Calculated properties

## hydrolytic Si–N scission mediated by aqueous H3PO4 in a Si(NH2)2F-N(SiH3)2 cluster representing silicon nitride, explicit solvation by 3 further H2O, 1 mol dm⁻³ etchant, by an associative mechanism
r²SCAN-D4/SMD//B3LYP-D4 results
remark: this method missed its lab check; the change with temperature is unreliable; ωB97M-V's Si-N barriers are far below those from measured etch rates
log10 of the Eyring rate per bond in s⁻¹ (80 °C, 1 mol/L of etchant): 7.7
log10 of the Eyring rate per bond in s⁻¹ (160 °C, 1 mol/L of etchant): 6.8

## Zn on Ga's site in free-standing monolayer GaS
rev-vdW-DF2 results
remark: a lower bound, as the guest's own compounds aren't counted; not checked against measurements
formation energy when neutral (Ga-rich, with Zn from hcp Zn): 0.93 eV
formation energy when neutral (S-rich, with Zn from hcp Zn): -0.35 eV

## an extra Mo atom in amorphous Si2N2O, charge 0, mean over cells' lowest sites
DD-PBE0 on r²SCAN geometries results
remark: not checked against measurements; a learned potential made the glass; the guest binds to a flaw of the glass in some cells; the glass settled further in some cells
solution energy (against a free Mo atom): -2.63 eV

## anatase-type TiO2 doped with 1 Ti-site Ba and 2 O-site F per 16 formula units, lowest in energy of the arrangements tried, relaxed to σ_ij = 0, P-4m2 space group, ideal anatase frame with a ≤ b, one domain, fixed-strain response at 0 K
DFT-LDA results
remark: the same calculation in r2SCAN+rVV10 missed its lab check
mean static permittivity: 37.7
static permittivity along a: 43.7
static permittivity along b: 43.7
static permittivity along c: 25.5

## amorphous Ga-Zn oxide (Ga:Zn = 2:1), O atom (bonded to 2 Ga and 1 Zn; 3.20 Å from the defect) at an O vacancy holding two H (charge +2; as one H on metal and a hydroxyl; the missing O was bonded to 3 Ga; nearest metals Ga at 1.6 Å, Ga at 2.0 Å, Ga at 2.7 Å, Ga at 3.4 Å and Ga at 3.4 Å)
r²SCAN results
remark: not checked against measurements; a learned potential made the glass; includes a lasting rearrangement of the glass; without the cell's charged background, about 0.2 eV higher per unit of positive charge; with the core hole its sign may differ
initial-state O 1s binding-energy shift (relative to its element's mean in the defect-free film): 0.22 eV
initial-state O 1s binding-energy shift (relative to the same atom without the defect): -0.15 eV

## an O vacancy with added 2 H near the interface of amorphous HfO2 on amorphous InGa3Zn2O8, 2.0 Å into the amorphous HfO2 from interface 1
r²SCAN results
remark: one site in one model; shallow levels aren't counted; the passivant doesn't stay bonded at the defect; includes a wider rearrangement of the stack
stable charge across the gap of amorphous InGa3Zn2O8: 4 e

## quartz (SiO2) in P3_221, #154, F interstitial defect paired with As on the Si site, charge -1, spin 1/2, about C1 symmetry, nucleus: O with 1 Si at 1.59 Å and 1 As at 1.85 Å, 1.85 Å from the atom with the most spin
DD-PBE0 on HSE06 geometries results
remark: this charge is never the stable one; the sign means little, as η is near 1
quadrupole coupling eQVzz/h of ¹⁷O: -5.65 MHz

## AuAl2 in Fm-3m, #225, randomly distributed Al_Au substitutional defects, concentration 17% on the gold sublattice, 5.8 per 100 sites overall
GGA-PBEsol results
root-mean-square displacement of the atoms from their lattice sites: 0.04 Å
largest principal strain against the perfect crystal at equal volume (in any cell, uncertain by up to 2 points): 0.4 %

## Si(001)–SiO2 interface model 2, Si atom (bonded to 4 Si at 2.32 to 2.39 Å; 2.5 Å from the defect's centre; 1.4 Å into the Si from the interface) at an O vacancy with added H (charge 0; spin moment 1 μB; 1.1 Å into the Si from the interface) in a stack
HSE06 ΔSCF results
remark: atoms' shifts narrowly missed their lab check; one small model of the interface; the mean of any spin-split line; the passivant doesn't stay bonded at the defect; the frozen core made Si's shifts 12% too large in test molecules
core-level Si 2p binding-energy shift (relative to the mean line inside the Si without the defect): -0.21 eV

## clean Mo(110) surface, HfCl4 adsorbed on a full inhibitor layer of (dimethylamino)trimethylsilane (bound by SiMe3(NMe2) → SiC5H14N* + ½ H2; 2.0 per nm²), 1.54 nm² supercell
r²SCAN+rVV10 results
remark: not checked against measurements; it binds more strongly between the inhibitors
molecular adsorption energy (negative if bound): -0.46 eV

## perovskite-phase CaTiO3 with 1 yttrium substituted for titanium and 1 hydrogen interstitial for every 8 formula units, most favorable arrangement found, cell and ions relaxed, space group P1, pseudo-cubic axes with a ≤ b ≤ c, monodomain fixed-strain response at 0 K
r²SCAN+rVV10 with PBEsol's Born charges and ε∞ results
remark: this method missed its lab check; seems to include a switch that may be irreversible; the cell is polar, so this may be a frozen ferroelectric's response; r2SCAN+rVV10 overestimates undoped CaTiO3's permittivity
permittivity between fields of ±1 MV/cm (along b): 134
polarization induced by 1 MV/cm (along b, in the stiffer sense): 6.80 μC/cm²
energy density stored at 1 MV/cm (along b, in the stiffer sense): 2.97 J/cm³
polarization induced by 1 MV/cm (along b, in the softer sense): 16.74 μC/cm²
energy density stored at 1 MV/cm (along b, in the softer sense): 3.54 J/cm³

## tetragonal (P42/nmc) ZrO2:Ni with Ni at a cation-site fraction of 3.12% and compensating V_O at an O-site fraction of 1.56%, cell and ions relaxed to zero stress, single Zr31NiO63 SQS cell
HSE results
remark: not checked against measurements
calculated band gap (counting any defect levels): 5.0 eV

## the aqueous cleavage of the Si-Cl bond of SiH(SiH3)2-Cl (a cluster model of silicon after a halogen's etch) by water (helped by HF), 3 further explicit waters, etchant at 1 mol/L, associative path
PBE0-D3(BJ)/SMD//B3LYP-D4 results
remark: this method missed its lab check
Gibbs energy of the reactant complex relative to the separated reactants (25 °C): 33.0 kJ/mol
Gibbs energy of the intermediate relative to the separated reactants (adduct, 25 °C): 32.8 kJ/mol
Gibbs energy of the second transition state relative to the separated reactants (Si-Cl breaks and 3 H transfers, 25 °C): 31.0 kJ/mol
Gibbs energy of the product complex relative to the separated reactants (25 °C): 15.2 kJ/mol

## O vacancy near the interface of monoclinic HfO2(001) on amorphous SiO2, 3.4 Å into the monoclinic HfO2 from interface 1, at a site bonded to 3 Hf, Fermi level at the VBM of monoclinic HfO2, against O2 molecules
r²SCAN results
remark: one site in one model; the defect moves or rebonds away from this site; not checked against measurements
formation energy (charge +2): -0.60 eV

## WAl5(10-10) in P6_322, #182, outer planes as cut: Al3W/Al3W/Al4/AlW at depths of 0.0/1.4/2.8/4.2 Å
rev-vdW-DF2 results
remark: not checked against measurements
surface energy (at mid-range chemical potentials): 2.1 J/m²
surface energy (Al-poor limit): 2.0 J/m²
surface energy (Al-rich limit): 2.1 J/m²

## amorphous In-Ga-Zn-O (In:Ga:Zn = 1:3:2), O atom (bonded to 1 Ga and 2 Zn; 3.30 Å from the defect) at interstitial H (charge -1; as H on metal; nearest metals Zn at 1.7 Å, Zn at 1.7 Å, Zn at 2.4 Å, Zn at 3.1 Å and In at 3.1 Å)
r²SCAN results
remark: not checked against measurements; a learned potential made the glass; usually not the lowest form at this charge; without the cell's charged background, about 0.2 eV higher per unit of positive charge; with the core hole its sign may differ
initial-state O 1s binding-energy shift (relative to its element's mean in the defect-free film): -0.49 eV
initial-state O 1s binding-energy shift (relative to the same atom without the defect): -0.23 eV